Simulation summary

According to r²SCAN, one additional He atom incorporated in an amorphous Ta36Si14N50 matrix (averaged over cells, highest saddle of the easiest percolating path) (remark: a learned potential made the glass) has a distance from He to the nearest host atom of 1.86 Å and a coordination number of He of 5.